compound & space group & system & functional & remark & result & expt. \\
\hline
(001) Pb$_2$RuBiO$_6$ surface & P2$_1$/c & 12.5 Å thick film & DFT-LDA & not the ground state & DOS near E$_F$ (about ±0.2 eV) 0.507 states/eV per atom; spin polarization around the Fermi energy 0.24 %; highest spin magnetic moment among all atomic sites 1.286 μ_B & - \\
CsCaP & P4/nmm & neutral P vacancy, 48-atom cell & hybrid DFT (HSE06) & doubtful & total magnetization of the cell 1 μ_B & - \\
CrNiN$_2$ & I-42d & neutral missing chromium atom, 32-site supercell & DFT (PBEsol) & - & mean radial displacement of the defect's first coordination shell (positive outward) 0.160 Å; maximum displacement of a host atom from its unrelaxed position 0.180 Å & - \\
La$_3$Pt$_3$Ge & P-1 & - & hybrid DFT (HSE06) & - & DOS near E$_F$ (about ±0.4 eV) 0.606 states/eV per atom & - \\
Sc$_2$Pd$_3$Al & P-3m1 & - & HSE12s & - & DOS near E$_F$ (about ±0.4 eV) 0.434 states/eV per atom & - \\
Y$_3$Se$_2$ & R-3c & - & PET-OMat-S (machine-learned potential) & - & ΔE$_f$ -1.32 eV atom⁻¹ & - \\
SrCa3Ge2 & Pmc21 & - & r²SCAN+D3(BJ)-ATM & - & V/N 28.7 Å³ per atom & - \\
Pb$_4$CdS$_3$Se$_2$ & R3m & - & r²SCAN+rVV10+SOC & - & hole effective mass (harmonic mean over directions) 0.160 m0 & - \\
(110) Ag$_2$ClBr surface & I-42d & 10.6 Å thick film & DFT-LDA & - & ionisation energy 6.54 eV & - \\
V$_4$Ru$_4$Ir$_5$ & I4/m & - & PET-MAD-S 1.6 (machine-learned potential) & - & arithmetic mean of the Voigt and Reuss shear moduli 124.8 GPa; Hill-averaged Young's modulus 324.0 GPa; elastic constant C$_{11}$ 399.2 GPa; elastic constant C$_{12}$ 189.3 GPa; elastic constant C$_{13}$ 213.8 GPa; elastic constant C$_{33}$ 377.8 GPa & - \\
Cu$_9$Zn$_2$Ge & P4/mmm & neutral missing copper atom (site 2 of 4), 48-site supercell & DFT (r2SCAN) & - & mean radial displacement of the defect's first coordination shell (positive outward) -0.030 Å; maximum displacement of a host atom from its unrelaxed position 0.095 Å & - \\
zinc silicon nitride (ZnSiN$_2$) & R3m & neutral silicon-on-zinc antisite defect, 28-atom cell, chemical potentials of the pure elements & DFT-LDA & doubtful: it includes the strain energy of another functional's geometry & formation energy E$_f$ -0.95 eV & - \\
RuPt2Al4 & R-3m & - & HSE12s+SOC & - & DOS near E$_F$ (about ±0.2 eV) 0.224 states/eV per atom & - \\
BaCa$_3$W$_2$O$_6$F$_8$ & P1 & - & DFT (PBEsol) & - & mean Ca–neighbor distance (10 nearest neighbors) 2.684 Å & - \\
GaN & - & (110) film, about 8 Å thick, with Sc for the outermost Ga & hybrid DFT (HSE06) & - & absorbed-to-incident intensity ratio I$_{abs}$/I$_0$ at 589 nm (free-standing film) 0.395 %; absorbed-to-incident intensity ratio I$_{abs}$/I$_0$ at 193 nm (free-standing film) 17.28 % & - \\
powellite (calcium molybdate) & - & palladium substitutional on calcium, substituted fraction x = 1/4 & DFT (PBEsol) & - & total magnetization of the cell 2 μ_B; highest spin magnetic moment among all atomic sites 1.198 μ_B & - \\
(100) Au$_8$In surface & C2/m & 12.9 Å thick film & HSE12s & doubtful & DOS near E$_F$ (about ±0.2 eV) 0.262 states/eV per atom & - \\
Zn$_3$CdS$_4$ & Pm & - & DFT (r2SCAN) & - & ΔE$_f$ -0.92 eV atom⁻¹ & - \\
(110) rock-salt strontium sulfide surface & - & 8.4 Å thick film & HISS & - & computed E$_{gap}$ 3.49 eV & bulk SrS (Fm-3m): band gap = 4.1 eV (298 K) \\
(001) PtCu surface & I4$_1$/amd & 20.9 Å thick film & DFT (PBEsol) & - & computed E$_{gap}$ 0.00 eV & - \\
arsenic monosulfide (AsS) & P2$_1$2$_1$2$_1$ & chlorine substitutional on sulfur (site 1 of 2), substituted fraction x = 1/16 & rVV10 & - & energy of substitution -0.12 eV & - \\
Sc4HfAl2 & R-3m & (0001) surface, 14.5 Å film & r²SCAN+SOC & - & DOS near E$_F$ (about ±0.2 eV) 1.157 states/eV per atom & - \\
Ba2Sr4Te5S & P-1 & - & DFT (r2SCAN) & - & V/N 38.1 Å³ per atom & - \\
FrInO2 & I-42d & (110) surface, 6.7 Å film & DFT (r2SCAN) & - & γ$_{surf}$ 0.75 J m⁻² & - \\